First-principles data

compound & space group & theory & cell volume per atom [Å³ per atom] \\
\hline
Tl2In3Cl2Br3 & Cm & r²SCAN+rVV10 & 33.8 \\